DFT results

Crystal & Symmetry & Case & Method & Remark & Result & experimental value \\
\hline
BaSrZn$_{2}$ & P4/mmm & neutral Sr on the Ba site (Sr$_{\mathrm{Ba}}$), calculated in a cell of 32 atoms & r2SCAN & - & mean outward displacement of first-shell atoms from the defect site -0.038 Å; greatest distance moved by any host atom 0.057 Å & - \\
V4AlGa & Cmmm & - & PBEsol & - & V/N 13.6 Å^3/atom & - \\
ScPdAg & I4mm & - & PET-OMat-S (machine-learned potential) & - & Hill shear modulus 31.49 GPa; Young's modulus (Voigt–Reuss–Hill average) 85.36 GPa; second-order elastic constant C$_{11}$ 117.8 GPa; second-order elastic constant C$_{12}$ 100.2 GPa; second-order elastic constant C$_{13}$ 76.61 GPa; second-order elastic constant C$_{33}$ 143.2 GPa & - \\
L12 TaIr$_{3}$ & Pm$\bar{3}$m & - & MS-B86bl & - & average DOS within approximately ±0.4 eV of the Fermi level 0.397 states/eV per atom & - \\
WMoSSe$_{3}$ & P2/m & - & r2SCAN+rVV10 & - & harmonic average of the effective mass of holes over crystal directions 0.937 m0 & - \\
Mo$_{2}$SSe$_{2}$Te & Cm & 2D sheet, 1L nanosheet & mTASK & - & computed minimum direct energy gap 1.675 eV & - \\
Sr$_{2}$OTe & Cmcm & - & HSE06 & - & computed band gap 2.29 eV & - \\
HfZrS4 & C2/m & sheet, 2 layers & r2SCAN+D3(BJ) & - & cleavage energy E$_{cl}$ 0.35 J/m^2 & - \\
NbNiAs & Pnma & (100) facet, 6.2 Å thick film & HISS & - & average DOS within approximately ±0.2 eV of the Fermi level 0.360 states/eV per atom & - \\
K$_{2}$ZnF$_{4}$ & I4/mmm & neutral F vacancy (V$_{\mathrm{F}}$) (2-fold site), calculated in a cell of 35 atoms & r2SCAN & - & net μ$_{spin}$ per cell 1 Bohr magnetons; highest spin moment of any atom 0.115 Bohr magnetons & - \\
Ga7P4AsSb2 & Cm & neutral Li interstitial, 28-atom cell, from the pure elements & PBEsol & doubtful: it relaxed to a cell whose proportions differ from the given one's by over 8% & energy of formation 0.26 eV & - \\
Mg$_{2}$HfPt$_{3}$ & P$\bar{3}$m1 & (10$\bar{1}$0) facet, 7.9 Å thick film & PBEsol & - & E$_{surf}$ 1.71 J/m^2 & - \\
LaBiO$_{3}$ & R$\bar{3}$ & (10$\bar{1}$1) facet, 10.2 Å thick film & HSE03 & - & computed band gap 3.55 eV & - \\
InGaAlSb$_{3}$ & P3m1 & - & SG4 & - & ΔH$_{f}$ -0.02 eV per atom & - \\
alpha-NiMoO$_{4}$ & - & Ru replacing Ni (Ru$_{\mathrm{Ni}}$) (site 1 of 2), sublattice concentration 1/4 & HSE06 & - & computed max. energy gap near E$_{F}$ 2.101 eV; computed HOMO-LUMO gap 2.101 eV; net μ$_{spin}$ per cell 6 Bohr magnetons; highest spin moment of any atom 1.729 Bohr magnetons & undoped NiMoO4 (C2/m): band gap = 2.2 eV \\
KICl$_{2}$ & P6$_{3}$/mmc & (11$\bar{2}$0) facet, 12.5 Å thick film & r2SCAN & - & ⟨d$_{NN}$⟩ 2.706 Å; separation of the film's two opposite outermost atomic planes 9.945 Å; separation of the closest pair of atoms 2.567 Å & - \\